Calculations on a dilute Cu solute in CaV3Sb4 (Fmmm) with r²SCAN (remark: it replaces V; with a chemical potential of -0.47 eV for the replaced atom) yield an enthalpy of solution from the pure element of 0.24 eV.
With r2SCAN+U+rVV10, we obtain for the iron bromide FeBr2 (C2/m) an energy of exfoliation of 13.5 meV/Å², a layer exfoliation energy (ΔE_exf) of 55 meV/atom, a single-layer ionization energy (IE) of 6.96 eV and a depth of the monolayer conduction band minimum below the vacuum level of 4.36 eV.
With r²SCAN, we obtain for the (110) surface of lanthanum bismuth oxide La3BiO7 (Cmcm) (outermost layer half a plane of La2Bi2, subsurface 3 O, from the bulk band edges) a conduction band minimum below the vacuum level of 2.73 eV.
With r²SCAN, we obtain for the (0001) surface of intermetallic Ba3Au2 (R-3) (outermost layer half a plane of Ba, subsurface 3 Ba) a WF of 2.40 eV.
With r2SCAN+rVV10 with HSE06 band edges, we obtain for Se on Sb's site in SbAsSe3 (Pnma) an emission FWHM at 300 K for hole capture in charge state 0 of 0.24 eV.
With r²SCAN, we obtain for the (102) surface of Te2O5 (P21) (outermost layer O (out of TeO), subsurface Te (out of TeO), O (out of 3 O), O (out of TeO), Te (out of TeO), 2 O (out of 3 O), O (out of TeO), Te (out of TeO) and 3 O) a surface energy per unit area of 0.77 J/m².
With HSE06, we obtain for the (010) surface of iron molybdenum sulfide FeMo3S4 (P-1) (outermost layer FeS, subsurface S, from the bulk band edges) a conduction band minimum below the vacuum level of 4.04 eV.
With r2SCAN+rVV10, we obtain for the palladium selenide PdSe2 (P21/c) a layer thickness z_max − z_min from atomic coordinates of 1.52 Å, an interlayer distance in the bulk crystal of 3.91 Å and a distance of closest approach between atoms of different layers of 3.32 Å.
With r2SCAN with HSE06 band edges, we obtain for Si_Be in chalcopyrite BeSiN2 (I-42d) (growth conditions most conducive to defect formation) (remark: further charges may be stable) a defect formation energy with E_F halfway between the VBM and CBM of -0.34 eV.
With r²SCAN, we obtain for perovskite HfBaS3 a calculated bandgap energy of 1.57 eV.
With HSE06, we obtain for the (10-12) surface of Ba(ClO4)2·3H2O (P63/m) (outermost layer O (out of OH2), subsurface OH (out of ClO3H), ClO2 (out of ClO3H), O, 2 O, 2 H (out of OH2) and Cl, from the bulk band edges) a conduction band minimum below the vacuum level of 1.70 eV.
Calculations on the (110) surface of intermetallic Zr2Co2In (P4/mbm) (outermost layer half a plane of In, subsurface Zr) with r²SCAN yield an outward relaxation of surface In atoms relative to the slab center of -0.09 Å.
With r2SCAN with HSE06 band edges, we obtain for Al on Hf's site in BaHf(PO4)2 (C2/m) (remark: further charges may be stable) an acceptor level (0/-) above E_v of 1.85 eV and an acceptor level (0/-) below E_c of 4.97 eV.
With r2SCAN with HSE06 band edges, we obtain for Sn_Mg in magnesium tin oxide MgSn2O3 (Pnma) (growth conditions most conducive to defect formation) a defect formation energy with E_F halfway between the VBM and CBM of 1.36 eV.
With HSE06, we obtain for the Nb_Hf-Mg_Hf associate in monoclinic HfO2 (P21/c) a total magnetization for charge state q = -1 of 0 μB, a total magnetization for charge state q = -2 of 1 μB and a total magnetization for charge state q = -3 of 2 μB.
With HSE06, we obtain for Mg on La's site in LaMg3Bi3 (R-3) an acceptor level (0/-) above E_v of 0.01 eV and an acceptor level (0/-) below E_c of 1.03 eV.